DFT results

rhombohedral Bi$_{2}$Te$_{3}$ (dibismuth tritelluride) (No. 160), sheet, 1 layer by DFT-LDA => electron affinity 4.7 eV [measured: Bi2Te3 (R-3m): electron affinity = 5.2 eV]
AsP (P21/m), sheet, 2 layers by HSE06+D3(BJ) => electron affinity 4.1 eV
trigonal ScAgP$_{2}$Se$_{6}$ (No. 163), sheet, 4 layers by HISS (remark: doubtful: the cell may not be fully relaxed) => electron affinity 3.7 eV
TlI-type thallium monobromide, sheet, 1 layer by r2SCAN+rVV10 => electron affinity 2.1 eV
monoclinic ordered PbS$_{0.25}$Se$_{0.75}$(100) surface (No. 11), 8.6 Å film by HSE => electron affinity 3.2 eV
tetragonal ordered ZnS$_{0.8}$Te$_{0.2}$(100) surface (No. 82), 13.0 Å film by r²SCAN => electron affinity 3.8 eV
trigonal ordered In$_{0.5}$Al$_{0.5}$Sb$_{0.5}$As$_{0.5}$(11-20) surface (No. 156), 17.3 Å film by DFT-LDA => electron affinity 4.6 eV
orthorhombic ScAgTe$_{2}$O$_{8}$(010) surface (No. 65), 3.6 Å film by mBEEF => electron affinity 5.6 eV